| formula | system | method | calculated band gap [eV] |
|---|---|---|---|
| orthorhombic TaNi$_{3}$(100) surface | 4.3 Å thick layer | r2SCAN | 0.00 |